Computed values

HSE06 run on monoclinic HfO2, Zr_Hf–Ta_Hf pair, charge -1, spin 1, about C1 symmetry, nucleus: O with 2 Hf at 2.00 to 2.08 Å and 1 Ta at 2.12 Å, 2.12 Å from the atom with the most spin finished: ¹⁷O isotropic hyperfine coupling constant = 3.49 MHz, anisotropic ¹⁷O hyperfine coupling constant b (A∥ = a + 2b) = -1.72 MHz, ¹⁷O NQCC = -1.63 MHz, quadrupole asymmetry parameter = 0.59, net spin within the atom's Voronoi cell = 0.081 electrons, PAW-sphere s spin population of the atom = -0.001 electrons
ωB97M-V//r2SCAN+rVV10 with a CCSD(T) cluster correction run on α-cristobalite SiO2(101) with 4.9 F per nm², ligand transfer F* + Al(CH3)2(OCH3) → OCH3* + AlF(CH3)2, which hands OCH3 to a top Si atom (originally bonded to 3 O and 1 F), 1.63 nm² cell (remark: not checked against measurements) finished: energy of adsorption before the reaction step (negative if bound) = -1.22 eV, reaction energy from the separated reactants to the separated products = -0.35 eV
r2SCAN+rVV10 run on AlN(10-10) with 1 ML NH2 atop surface Al and 1 ML H atop surface N (one per site), band of the bend of NH bonded to three Al (the lower in wavenumber of 2 such; one mode per cell) at the reacting site before the step N-H* + Hf(NEtMe)4 → N-Hf(NEtMe)3* + HNEtMe, 0.9 nm² cell (remark: not checked against measurements) finished: infrared band strength per cell for out-of-plane polarisation = 0.7 km/mol
r2SCAN+rVV10 run on orthorhombic Pca2₁ Hf0.5Zr0.5O2, clamped to the polar phase's (011) plane at +3% biaxial strain, in its own lowest orientation, one quasi-random Hf16Zr16O64 cell finished: ECN of Hf = 6.5, average bond length of Hf = 2.142 angstrom, ECN of Zr = 6.5, average bond length of Zr = 2.154 angstrom, ECN of O = 3.3, average bond length of O = 2.149 angstrom
r2SCAN+rVV10 run on beta-Ga2O3 (010) (clean surface), surface Ga atom (bonded to 3 O, and to O of the adsorbate; 0.1 Å below the adsorbate-free surface's top heavy atom) beside intact adsorbed iPrOH, coverage 0.73 per nm² (remark: the surface is metastable, as it has a lower form) finished: min. Ga-O bond distance = 1.77 angstrom, longest Ga–O bond length = 1.87 angstrom, gallium–oxygen bond distance to the adsorbate = 1.94 angstrom
r2SCAN ΔSCF on r2SCAN+rVV10 geometries run on OH-terminated m-ZrO2(-111) (4.5 bridging OH nm⁻²), F atom (bonded to N; one of 3 alike) of intact adsorbed NF3, coverage 0.75 per nm² (remark: not checked against measurements; at best metastable, as a reacted form is lower) finished: ΔBE_initial(F 1s) vs. F bonded to N in NF3(g) = 0.42 eV
r2SCAN run on extra O atom at an interstitial site near the amorphous La2O3/amorphous SiO2 interface, 1.8 Å into the amorphous La2O3 from interface 1, bonded to 4 La at charge +2, bonded to 4 La at charge -2 (remark: one site in one model; a metastable level in HSE06; the defect moves or rebonds away from this site; not converged with the cell's size; its depth differs with its charge; the same calculation in HSE06 missed its lab check) finished: +2/+1 trap level above the valence band edge of amorphous La2O3 = 0.98 eV
r2SCAN run on amorphous In-Ga-Zn oxide (In:Ga:Zn = 1:4:1), Ga atom (bonded to 4 O; 3.78 Å from the defect) at an O vacancy (charge 0; the missing O was bonded to 2 Ga and 1 Zn; nearest metals Zn at 1.3 Å, Ga at 1.5 Å, Ga at 2.9 Å, Ga at 3.2 Å and Ga at 3.3 Å) (remark: not checked against measurements; a learned potential made the glass; with the core hole its sign may differ) finished: initial-state chemical shift of the Ga 1s binding energy from its mean in the defect-free film = 0.42 eV, defect-induced initial-state shift in the Ga 1s binding energy of the same atom = -0.04 eV
r2SCAN+rVV10 run on free-standing SnO2 in the rutile structure (P42/mnm, (110) slab, thickness = 4 cation layers), 2×1 cell, with 4 HF taken up on each face per 43 Å² cell (remark: not checked against measurements) finished: mean d(cation–F) for 1-coordinate F at the surface = 1.98 angstrom, Bader charge averaged over surface F atoms with 1 cation–F bond = -0.74 e, average Bader charge q of non-cation-bound FH at the surface = -0.01 e, mean bond length of surface oxygen with 3 cation neighbours = 2.06 angstrom, avg. Bader charge of surface O (CN = 3) = -1.30 e, ⟨M–OH⟩ bond length for surface OH shared by 2 metal centers = 2.07 angstrom
HSE06 + a hydrogenic model with r2SCAN's band mass run on zinc-blende BP (F-43m), interstitial Ag (remark: a lower state may be missing; less sure for a partly filled d or f shell; this method missed its lab check) finished: trap level Et − Ev (+/0) = 1.91 eV, trap depth Ec − Et (+/0) = 0.06 eV
transition-state theory on HSE06-D3(BJ)//r2SCAN+rVV10 run on clean InN (10-10), reaction N2H4(g) → NH2* + NH2* (dissociative adsorption; NH2 goes to the N atom and NH2 to the In atom) at two top atoms that face each other across a trough (bare In and bare N), 1.61 nm² cell (remark: r2SCAN+rVV10 missed its lab check on barriers; a barrierless path may exist) finished: log10 of the number of barrier crossings per second per free site from the gas at 1 Torr, 550 °C = -1.0, log10 of the number of barrier crossings per second per free site from the gas at 1 Torr, 700 °C = -0.4, log10[k(400 °C)/s⁻¹], starting from the adsorbed state = -2.7, log10[k(550 °C)/s⁻¹], starting from the adsorbed state = 0.5, log10[k(700 °C)/s⁻¹], starting from the adsorbed state = 2.7
r2SCAN run on TaN (P-6m2), Rh migration by the vacancy mechanism, on Ta's site, paired with a vacancy of Ta finished: Bader charge on Rh at the saddle point = 0.26 e, transition-state rhodium magnetic moment = 0 μ_B, transition-state relaxation volume = -0.8 Å³, shortest Rh-N interatomic distance at the saddle point = 2.18 angstrom, shortest Rh-Ta interatomic distance at the saddle point = 2.65 angstrom
r2SCAN+rVV10 run on zinc-blende-type Al0.67Sc0.33N alloyed with Ca and Ti at cation fractions of 2.08% and 2.08%, respectively, stress-free, one quasi-random Al30Sc16TiCaN48 cell (remark: not checked against measurements) finished: ΔE vs. wurtzite (B4) = 118.7 meV per formula unit
PBEsol on HSE06 geometries run on alpha-Al2O3, Y_Al–Ca_Al pair, charge 0, spin 1/2, about C1 symmetry, nucleus: Al with 6 O at 1.81 to 1.98 Å, 1.96 Å from the atom with the most spin (remark: the isotropic part lacks core polarization) finished: isotropic hyperfine parameter a for ²⁷Al = -13.1 MHz, ²⁷Al anisotropic hyperfine constant b (A∥ = a + 2b) = -0.52 MHz
PBEsol run on Al3V (I4/mmm), interstitial N next to a vacancy of V, D022 structure (remark: not checked against measurements) finished: relative formation energy of N (most stable site = 0) under extreme Al-rich conditions, at which a native defect forms at no energy cost = 0.00 eV, relative formation energy of N (most stable site = 0) under extreme V-rich conditions, at which a native defect forms at no energy cost = 1.69 eV, relative formation energy of N (most stable site = 0) at chemical potentials midway between the two limits = 0.56 eV
r2SCAN run on zinc blende GaP, H_i–Mg_Ga pair, charge 0, Cs symmetry, local vibrational mode: the 5th highest of 6, a bend or wag of H across its bond to P (remark: the cell may be too small; may lie within the host's longitudinal optical band) finished: wave number within the harmonic approximation = 418 cm^-1